Formula & Space group & Method & Result & experimental value \\
\hline
MnGeN2 & Pna21 & DFT (r2SCAN) & hull distance 7 meV atom⁻¹; cohesive energy E_c 4.57 eV atom⁻¹; crystal density 5.46 g/cm3 & density 5.388 g/cm³ (MgGeN2 type, orthorhombic, calculated from unit cell) \\
GaRh5Sc2B2 & P4/mbm & DFT (r2SCAN) & imaginary dielectric function ε_2 (interband only) at 3 eV 14; imaginary dielectric function ε_2 (interband only) at 5 eV 12 & - \\
Ta5Ba2O9 & P4/mmm & DFT (r2SCAN) & luminous transmittance of a 10 nm thick film 55 %; hyperbolic bandwidth 0.55 eV; average imaginary part of the interband relative permittivity (800–2500 nm) 7.3 & - \\
UCrTl2Cl8 & P-1 & r²SCAN+U+rVV10 & hull distance 58 meV atom⁻¹; crystal density 4.68 g/cm3; formation energy E_f calculated with spin–orbit coupling (SOC) -1.557 eV atom⁻¹ & - \\
Hf2Pd3Cu4 & C2/m & DFT (r2SCAN) & Hf–Pd nearest-neighbor distance 2.66 angstrom; shortest Cu–Cu distance 2.67 angstrom & - \\
Pt2InGe & Pmmn & DFT (r2SCAN) & average Pt Bader charge -0.77 e; average In Bader charge 0.85 e; average Ge Bader charge 0.69 e & - \\
ZnRh3Mo2 & P4/mmm & DFT (r2SCAN) & maximum ρλ over the transport axes 9.70 ×10⁻¹⁶ Ω m² & - \\
Al2Ga3La3 & Cmcm & DFT (r2SCAN) & density of states at the Fermi level 0.40 per eV per atom & - \\
Mo7V5 & C2/m & DFT (r2SCAN) & average V Bader charge 0.54 e; average Mo Bader charge -0.39 e & - \\
MoCsO2Cl3 & Imma & r²SCAN+rVV10 shifted to the HSE06 gap & E_onset (direct absorption, α = 1/μm) 3.46 eV; theoretical absorption onset relative to the band gap 0.59 eV; E_onset (direct absorption, α = 10/μm) 3.55 eV; direct optical absorption coefficient α at λ = 589 nm 0.00 per μm; photovoltaic efficiency limit of a 0.5 μm film from direct optical transitions 1.5 % & - \\
ScAg3Zn2 & P63/mmc & DFT (r2SCAN) & ħω_p (intraband, unscreened) 5.63 eV; minimum unscreened ħω_p over polarizations 5.39 eV; first (lowest) plasmon energy 10.61 eV; plasmonic quality factor −ε_1/ε_2 at 633 nm 1.0; solar-weighted absorptance of an optically thick sample 30 %; luminous transmittance of a 10 nm thick film 42 % & - \\
Y4AlSe2S & P2/m & DFT (r2SCAN) & plasma frequency 3.50 eV; r.m.s. Fermi speed 5.73 ×10⁵ m/s; ρλ 24.6 ×10⁻¹⁶ Ω m²; minimum plasma frequency 3.16 eV; maximum plasma frequency 4.03 eV; resistivity–mean free path product along the best axis 20.3 ×10⁻¹⁶ Ω m² & - \\
Li2BaAs2 & I4/mmm & hybrid DFT (HSE06) & theoretical bandgap 0.61 eV & - \\
Al3Mn2V & P4mm & DFT (r2SCAN) & ħω_p (intraband, unscreened) 3.51 eV; minimum unscreened ħω_p over polarizations 1.36 eV; first (lowest) plasmon energy 17.68 eV; solar-weighted absorptance of an optically thick sample 44 %; luminous transmittance of a 10 nm thick film 22 %; hyperbolic bandwidth 0.00 eV & - \\
Co2Sc2Si & Immm & DFT (r2SCAN) & ħω_p (intraband, unscreened) 3.46 eV; minimum unscreened ħω_p over polarizations 1.98 eV; first (lowest) plasmon energy 16.15 eV; solar-weighted absorptance of an optically thick sample 45 %; luminous transmittance of a 10 nm thick film 23 %; hyperbolic bandwidth 0.00 eV & - \\
Ba3In3Ga8 & Immm & DFT (r2SCAN) & imaginary dielectric function ε_2 (interband only) at 3 eV 14; imaginary dielectric function ε_2 (interband only) at 5 eV 4.5 & - \\